TiMoN (110) surface (I41md, No. 109), thickness t = 7.4 Å | optB88-vdW | density of states within about 0.2 eV of the Fermi energy: 0.930 states/eV per atom
V (Im-3m), (110) surface, 12.6 Å film | DFT-PBEsol | density of states within about 0.2 eV of the Fermi energy: 1.622 states/eV per atom
Hf4NbC5 (110) surface (I4/mmm, No. 139), thickness t = 4.6 Å | DFT-PBEsol | density of states within about 0.2 eV of the Fermi energy: 0.247 states/eV per atom
MoSiC2 (R3m, No. 160) | DFT-PBE | density of states within about 0.2 eV of the Fermi energy: 0.398 states/eV per atom | mean carrier speed at the Fermi energy: 3.028 10⁵ m/s